tricarbonyl(2,3-dimethylbutadiene)ruthenium adsorbed on bare TiN(100), molecular adsorption, coverage 0.86 nm⁻² by r2SCAN+rVV10 → adsorbate net charge from Bader analysis -1.29 e, adsorption-induced work function change 0.49 eV
CCCHCHCC* on Mo(321) by rev-vdW-DF2 → q_ads (Bader) -2.44 e, ΔWF on adsorption, 1.11 nm² per adsorbate -0.09 eV, largest harmonic frequency of the adsorbed species 3078 cm^-1
HfBr4 adsorbed on the amorphous SiO2 surface carrying 4.1 OH per square nanometre, molecular adsorption, coverage 0.69 nm⁻² by r2SCAN+rVV10 (remark: distant slab atoms move, so it may depend on the cell's size; one small patch, and a learned potential made the glass; the surface is metastable, as it has a lower form) → adsorbate net charge from Bader analysis -0.01 e, ΔE_vac on adsorption 0.60 eV
AlMe2Cl adsorbed on Ru(0001), with a full layer of H in fcc hollows, molecular adsorption, coverage 0.99 nm⁻² by r2SCAN+rVV10 → adsorbate net charge from Bader analysis -0.01 e, adsorption-induced work function change 0.21 eV
cyclo-CH(O)CH2CHCHCHCH adsorption structure on Rh(111) by rev-vdW-DF2 → q_ads (Bader) -0.52 e, ΔWF on adsorption, 1.01 nm² per adsorbate -1.08 eV, largest harmonic frequency of the adsorbed species 3035 cm^-1
CCHCHCH(C)O* on Ir(211) by rev-vdW-DF2 → q_ads (Bader) -1.06 e, ΔWF on adsorption, 1.09 nm² per adsorbate -0.41 eV, largest harmonic frequency of the adsorbed species 2997 cm^-1
SiMe2(NMe2)2 adsorbed on bare anatase TiO2(101), molecular adsorption, coverage 0.86 nm⁻² by r2SCAN+rVV10 → adsorbate net charge from Bader analysis 0.18 e, ΔE_vac on adsorption -1.33 eV
AcOH/Ni(111) (clean surface), molecular adsorption, coverage 1.20 nm⁻² by r2SCAN+rVV10 → adsorbate net charge from Bader analysis -0.04 e, adsorption-induced work function change -1.15 eV, absolute net spin population of the adsorbate from Hirshfeld analysis 0.01 Bohr magnetons
adsorbed CH3C(C)CH on ε-TaN(10-11) (N termination) by rev-vdW-DF2 → q_ads (Bader) -0.83 e, ΔWF on adsorption, 1.12 nm² per adsorbate -0.41 eV, largest harmonic frequency of the adsorbed species 3050 cm^-1
acetic acid adsorbed on bare amorphous InGaZnO4, molecular adsorption, coverage 0.86 nm⁻² by r2SCAN+rVV10 (remark: one small patch, and a learned potential made the glass; at best metastable, as a reacted form is lower in r2SCAN+rVV10) → adsorbate net charge from Bader analysis 0.00 e, ΔE_vac on adsorption -0.52 eV
W(NtBu)2(NMe2)2 adsorbed on β-Si3N4(0001) with 6.0 OH and 6.0 NH per nm², molecular adsorption, coverage 0.67 nm⁻² by r2SCAN+rVV10 (remark: the surface is metastable, as it has a lower form) → adsorbate net charge from Bader analysis 0.14 e, ΔE_vac on adsorption -1.46 eV
MoOCl3 adsorbed on Si-terminated tetragonal MoSi2(112) precovered with 12.1 O per nm², 1.24 nm² cell by rev-vdW-DF2 (remark: the surface itself rearranges; it may split as it lands; the layer has a lower arrangement that the search missed; may include a further rebuilding of the surface) → q_ads (Bader) -0.14 e, work function change upon adsorption, ΔΦ -0.23 eV, largest harmonic frequency of the adsorbed species 1000 cm^-1
O2 adsorbed on bare monoclinic HfO2(-111), coverage 0.76 per nm², intact by r2SCAN+rVV10 → adsorbate net charge from Bader analysis -0.02 e, ΔE_vac on adsorption -0.15 eV, absolute net spin population of the adsorbate from Hirshfeld analysis 1.93 Bohr magnetons
Al(NMe2)3 adsorbed on Si(100)-(2×1), with one Cl on each dimer atom, coverage 0.85 per nm², intact by r2SCAN+rVV10 (remark: the gap nearly closes, so it's sensitive to the cell and method; at best metastable, as a reacted form is lower in r2SCAN+rVV10) → adsorbate net charge from Bader analysis 0.05 e, ΔE_vac on adsorption -0.11 eV
SiFI2 adsorbate on the silicon-terminated (112) face of tetragonal-phase WSi2 by rev-vdW-DF2 (remark: the surface itself rearranges; some starts fell apart, so it may be short-lived) → q_ads (Bader) -0.35 e, ΔWF on adsorption, 1.24 nm² per adsorbate -0.16 eV, largest harmonic frequency of the adsorbed species 793 cm^-1
2,2,6,6-tetramethyl-3,5-heptanedione (enol) adsorbed on 4H-SiC(0001), with one OH on each top Si atom, molecular adsorption, coverage 0.56 nm⁻² by r2SCAN+rVV10 (remark: an idealized termination) → adsorbate net charge from Bader analysis 0.02 e, ΔE_vac on adsorption -0.43 eV
SiH4 adsorption on AlN(0001) covered by OH on 0.75 and H2O on 0.25 of the top Al atoms, molecular adsorption, coverage 1.00 nm⁻² by r2SCAN+rVV10 (remark: the slab has an unscreened polarization field; the surface is metastable, as it has a lower form) → adsorbate net charge from Bader analysis 0.01 e, ΔE_vac on adsorption 0.04 eV
CH2NCH2 adsorbed on Cu(111) by rev-vdW-DF2 → q_ads (Bader) -0.36 e, ΔWF on adsorption, 0.9 nm² per adsorbate -0.56 eV, largest harmonic frequency of the adsorbed species 3059 cm^-1
AlClI adsorbate on the Al/Rh-terminated RhAl(110) facet by rev-vdW-DF2 (remark: a pose with a barely broken bond is lower; some starts fell apart, so it may be short-lived) → q_ads (Bader) 0.58 e, ΔWF on adsorption, 1.01 nm² per adsorbate 0.21 eV, largest harmonic frequency of the adsorbed species 535 cm^-1
RuCp2 adsorbed on amorphous Al2O3 with 7.2 F per nm², molecular adsorption, coverage 0.90 nm⁻² by r2SCAN+rVV10 (remark: one small patch, and a learned potential made the glass; the surface is metastable, as it has a lower form) → adsorbate net charge from Bader analysis 0.06 e, ΔE_vac on adsorption -1.04 eV
atomic H adsorbed on hydroxylated MgO(111), with 13.1 bridging OH per nm², 1.09 adsorbates per nm² by r2SCAN+rVV10 (remark: the program warned about an electronic state; a self-trapped state could be lower; the gap nearly closes, so it's sensitive to the cell and method) → adsorbate net charge from Bader analysis 0.62 e, ΔE_vac on adsorption 0.89 eV, absolute net spin population of the adsorbate from Hirshfeld analysis 0.02 Bohr magnetons
SiFI2 adsorbed on Si-terminated C49-TiSi2(021) (axes a < c < b) by rev-vdW-DF2 (remark: some starts fell apart, so it may be short-lived) → q_ads (Bader) -0.26 e, ΔWF on adsorption, 1.36 nm² per adsorbate 0.00 eV, largest harmonic frequency of the adsorbed species 793 cm^-1